Computed values

ordered Sn0.5Ge0.5Te (R-3m) by r2SCAN+rVV10 -> calculated least direct gap 0.22 eV, calculated band gap with spin-orbit coupling 0.00 eV
HgGeS (P3m1) by r2SCAN+rVV10 and r2SCAN -> largest longitudinal e 0.44 C/m², size of hydrostatic d 10.1 pC/N, largest longitudinal g 261 mV m/N, largest thickness coupling k2 7.7 %, largest shear thickness coupling k2 8.3 %, largest clamped film e31f 0.57 C/m²
Ba2SnTe2S2 (P2_1/m) by r2SCAN+rVV10 -> mean phonon frequency (Ba) 77 cm-1, mean phonon frequency (Sn) 144 cm-1, mean phonon frequency (Te) 80 cm-1, mean phonon frequency (S) 217 cm-1
chalcopyrite AgGaS2 (I-42d) by r²SCAN -> largest shear thickness coupling k2 5.0 %, largest clamped film e31f 0.35 C/m², largest harvesting figure 1.5 GPa